DFT results

formula  symmetry  theory  result
ZnIrF6  P-31c  r²SCAN shifted to the HSE06 gap  n(0) 1.70; optical permittivity ε_opt 2.89; 589 nm refractive index 1.73; optical anisotropy Δn in the long-wavelength limit 0.032; birefringence value (Δn) at λ = 589 nm 0.045; direct absorption edge (α = 1 μm⁻¹) 3.22 eV
C10H8CdN6S2  Cmce  r²SCAN+rVV10  elastic tensor component C11 31.1 GPa; elastic tensor component C12 8.5 GPa; elastic tensor component C13 21.0 GPa; elastic tensor component C22 24.1 GPa; elastic tensor component C23 0.7 GPa; elastic tensor component C33 32.6 GPa
Cu3 Na1 Te2  R-3m  r2SCAN meta-GGA  conduction-band effective mass 0.13 m₀
Li4CuZnGa2  P-4m2  r2SCAN meta-GGA  DOS at E_F 0.26 per eV per atom